First-principles data

freestanding HfO2 membrane with (001) faces and 5 cation layers, derived from the centrosymmetric Pbcn polymorph, hkl relative to a 4.9 Å × 5.7 Å × 5.2 Å cell, unpassivated by r2SCAN+rVV10 (remark: not checked against measurements; the k-mesh can miss a band edge) => ionisation energy (mean of both faces) 6.82 eV, electron affinity (mean of both faces) 2.75 eV, calculated band gap (counting any surface states) 4.1 eV
isolated slab with 6 metal-atom layers built from bulk P42/nmc ZrO2 in the (110) orientation, top and bottom surfaces each with 1 HF added per 26 Å², Miller indices of the 3.6 × 3.6 × 5.2 Å cell by one-shot HSE06 on r2SCAN+rVV10 orbitals and geometries (remark: not checked against measurements; it may have no barrier to the lower form; sensitive to the arrangement of H; only metastable; the k-mesh can miss a band edge) => ionisation energy (mean of both faces) 8.51 eV, electron affinity (mean of both faces) 2.91 eV, calculated band gap (counting any surface states) 5.6 eV
free-standing Hf0.5Zr0.5O2 slab (parent phase: monoclinic P21/c, orientation: (001), cation layers: 6), interleaved Hf and Zr planes, top and bottom surfaces each with 2 HCl adsorbed per 27 Å² cell by HSE06 on r2SCAN+rVV10 geometries (remark: not checked against measurements; sensitive to the arrangement of H; the k-mesh can miss a band edge) => ionisation energy (face with the higher vacuum level) 8.76 eV, ionisation energy (face with the lower vacuum level) 8.59 eV, electron affinity (face with the higher vacuum level) 4.31 eV, electron affinity (face with the lower vacuum level) 4.14 eV, calculated band gap (counting any surface states) 4.5 eV